Calculated properties

According to HISS, Pb substituting for V (4-fold site) in beta-V2O5 (space group P21/m) (1 in 8) has a computed largest gap near E<sub>F</sub> of 3.392 eV, a computed ε(lowest unoccupied) − ε(highest occupied) of 3.392 eV, a total magnetic moment per cell of 1 μ_B and a highest spin moment of any atom of 0.816 μ_B. In experiments on undoped V2O5 (Pmmn), the band gap is 2.34 eV. At the r²SCAN level, an O-for-N substitution (O<sub>N</sub>) in W<sub>2</sub>NCl<sub>8</sub> (space group P-1, triclinic) (1 in 4) shows a N(E) within ~0.4 eV of E<sub>F</sub> of 0.519 states/eV per atom. According to HSE06, the (110) surface of FeGeO3 clinopyroxene (space group C2/c) (13.0 Å film) (remark: doubtful) has a computed band gap E<sub>g</sub> of 1.48 eV. At the HSE06 level, a neutral Cd-on-S antisite (next to 1 Be) in BeCd3S2Te2 (space group R3m) (32-atom cell, from the pure elements) (remark: doubtful: it includes the strain energy of another functional's geometry) shows an E<sub>form</sub> of 4.69 eV. At the HISS level, a (100) thin film of BaGa<sub>3</sub>Al (about 11 Å thick, with In for the outermost Al) shows a computed band gap E<sub>g</sub> of 0.00 eV. According to PET-OMAD-S (machine-learned potential), the (001) surface of Hf2Zn3 (space group Cmcm) (6.3 Å film) has a surface energy σ of 1.72 J m⁻². According to LDA, a neutral Hf interstitial in Hf3Fe2In (space group P4/mmm) (24-atom cell, from the pure elements) (remark: doubtful: it includes the strain energy of another functional's geometry) has an E<sub>form</sub> of 5.71 eV. According to MACE-MPA-0 (machine-learned potential), Zr<sub>2</sub>TiNi (space group P4mm, tetragonal) has a bulk elastic modulus of 106 GPa. At the r²SCAN level, a Zr-for-Sn substitution (Zr<sub>Sn</sub>) in LN-type ZnSnO<sub>3</sub> (1 in 8) shows a lattice parameter along the a axis of 5.274 Å, a length of lattice vector c of 14.08 Å, a doped-site bond distance d<sub>avg</sub>, averaged over the 6 nearest neighbours of 2.100 Å and a lattice volume change on a per-atom basis of 0.577 %. At the BLYP level, a neutral missing Sr atom (v<sub>Sr</sub>) in Sr<sub>2</sub>MgS<sub>3</sub> (space group P-3m1, trigonal) (24-atom cell, from the pure elements) (remark: doubtful: it includes the strain energy of another functional's geometry) shows an E<sub>form</sub> of 6.61 eV. At the r²SCAN level, a neutral missing Co atom (v<sub>Co</sub>) (site 1 of 2) in SrCo<sub>4</sub>O<sub>8</sub> (space group R-3m, rhombohedral) (26-atom cell, from the pure elements) shows an E<sub>form</sub> of 6.18 eV. At the HSE06 level, La<sub>4</sub>YSe<sub>5</sub> (space group I4/mmm, tetragonal) shows a N(E) within ~0.4 eV of E<sub>F</sub> of 0.434 states/eV per atom. According to MS-B86bl, Mg2RuIn (space group P63/mmc) has a N(E) within ~0.4 eV of E<sub>F</sub> of 0.529 states/eV per atom. According to PBEsol, a (100) thin film of SrPd<sub>2</sub>InSn (about 9 Å thick (on the ordered crystal's own axes), with Si for the outermost Sn) has a mean distance to the closest neighbouring atom of 2.629 Å, a height difference Δz between the highest and lowest atoms of 6.881 Å and a substituent–host NN distance in the slab of 2.314 Å. According to r²SCAN, ordered Hf<sub>0.5</sub>Zr<sub>0.5</sub>Ni<sub>6</sub>Sb (space group I4/mmm, tetragonal) has a N(E) within ~0.4 eV of E<sub>F</sub> of 0.528 states/eV per atom and a mixing energy relative to HfNi<sub>6</sub>Sb and ZrNi<sub>6</sub>Sb in the P4/mmm structure of 0.211 meV per atom. According to rev-vdW-DF2, a Zn-for-Ga substitution (Zn<sub>Ga</sub>) in In<sub>2</sub>GaP<sub>3</sub> (space group P2<sub>1</sub>, monoclinic) (1 in 4) has a computed largest gap near E<sub>F</sub> of 0.730 eV and a computed ε(lowest unoccupied) − ε(highest occupied) of 0.000 eV. According to HSE06, the (110) surface of MgNbRuAl (space group F-43m) (13.3 Å film) (remark: doubtful) has a workfunction of 4.27 eV. At the optB86b-vdW level, a sheet of WMo2ReSe8 (space group Pm) (1 layer) shows a computed band gap E<sub>g</sub> of 0.00 eV. At the r2SCAN+rVV10 level, an In-for-Si substitution (In<sub>Si</sub>) in CsSiP<sub>2</sub>O<sub>7</sub>F (space group P2<sub>1</sub>, monoclinic) (1 in 4) shows a total magnetic moment per cell of 1 μ_B and a highest spin moment of any atom of 0.138 μ_B. At the HSE06 level, ordered Ba<sub>0.5</sub>Sr<sub>1.5</sub>Si<sub>3</sub> (space group Amm2, orthorhombic) (remark: doubtful: it includes the strain energy of another functional's geometry) shows a mixing energy relative to Sr<sub>2</sub>Si<sub>3</sub> and Ba<sub>2</sub>Si<sub>3</sub> in the Cmcm structure of -1.962 meV per atom. According to r2SCAN+rVV10, W3MoSe6Te2 (space group Cm) has a lattice parameter along the a axis of 6.706 Å, a lattice parameter b of 27.11 Å and a length of lattice vector c of 3.358 Å. According to LDA, a freestanding sheet of NiSeS has a workfunction of 4.95 eV. At the r²SCAN level, the neutral F interstitial (F<sub>i</sub>) in Y<sub>3</sub>ScO<sub>6</sub> (space group Cmc2<sub>1</sub>, orthorhombic) (40-atom cell) shows a largest host-atom relaxation distance of 0.929 Å. At the PBEsol level, Nb2WB6 (space group R-3m) shows an average volume per atom of 9.0 Å^3/atom.